Calculated properties

tetragonal TaRh₅Ga₄ [P4/mmm, #123] | DFT-r2SCAN | unscreened Drude plasma energy 4.56 eV | smallest principal value of unscreened ħω_p 4.05 eV | energy of the lowest plasmon mode 20.46 eV | solar absorptance α_s (opaque) 45 % | light transmittance τ_v of a 10 nm layer 25 % | hyperbolic window width 0.00 eV
tetragonal YScAgAu [P4mm, #99] | DFT-r2SCAN | unscreened Drude plasma energy 4.69 eV | smallest principal value of unscreened ħω_p 3.74 eV | energy of the lowest plasmon mode 11.42 eV | localized surface plasmon resonance quality factor −ε_1/ε_2 at 633 nm 0.55 | solar absorptance α_s (opaque) 40 % | light transmittance τ_v of a 10 nm layer 53 %
hexagonal SrRh₃Ga₂ [P6/mmm, #191] | DFT-r2SCAN | unscreened Drude plasma energy 5.30 eV | smallest principal value of unscreened ħω_p 3.54 eV | energy of the lowest plasmon mode 12.22 eV | localized surface plasmon resonance quality factor −ε_1/ε_2 at 633 nm 0.41 | solar absorptance α_s (opaque) 36 % | light transmittance τ_v of a 10 nm layer 33 %
hexagonal BaRh₃Zn₂ [P6/mmm, #191] | DFT-r2SCAN | unscreened Drude plasma energy 3.43 eV | smallest principal value of unscreened ħω_p 3.35 eV | energy of the lowest plasmon mode 10.97 eV | localized surface plasmon resonance quality factor −ε_1/ε_2 at 633 nm 0.59 | solar absorptance α_s (opaque) 37 % | light transmittance τ_v of a 10 nm layer 32 %
ZrNiZn2 [Cmcm] | DFT-r2SCAN | unscreened Drude plasma energy 3.99 eV | smallest principal value of unscreened ħω_p 3.80 eV | energy of the lowest plasmon mode 14.67 eV | localized surface plasmon resonance quality factor −ε_1/ε_2 at 633 nm 0.03 | solar absorptance α_s (opaque) 40 % | light transmittance τ_v of a 10 nm layer 20 %
LaRhSb2 [P4/nmm] | r2SCAN+rVV10 | unscreened Drude plasma energy 3.72 eV | smallest principal value of unscreened ħω_p 2.43 eV | energy of the lowest plasmon mode 14.87 eV | localized surface plasmon resonance quality factor −ε_1/ε_2 at 633 nm 0.17 | solar absorptance α_s (opaque) 42 % | light transmittance τ_v of a 10 nm layer 35 %
monoclinic Cu₅Ga [C2/m, #12] | DFT-r2SCAN | unscreened Drude plasma energy 8.63 eV | smallest principal value of unscreened ħω_p 8.44 eV | energy of the lowest plasmon mode 11.91 eV | localized surface plasmon resonance quality factor −ε_1/ε_2 at 633 nm 3.3 | solar absorptance α_s (opaque) 19 % | light transmittance τ_v of a 10 nm layer 49 %
tetragonal MoCoZn [I4mm, #107] | DFT-r2SCAN | unscreened Drude plasma energy 4.81 eV | smallest principal value of unscreened ħω_p 2.52 eV | energy of the lowest plasmon mode 16.90 eV | solar absorptance α_s (opaque) 41 % | light transmittance τ_v of a 10 nm layer 15 % | hyperbolic window width 0.00 eV